- Bi(C₂H₃O₂)₂(H₂O)₅⁺ (aq), tricapped trigonal prismatic, singlet, ligand bound by 4 carboxyl O; ligand, in any protonation state: acetate: ωB97M-V/SMD//B3LYP-D4 with 12 explicit outer waters total intrinsic atomic orbital charge on the outer waters 0.24 e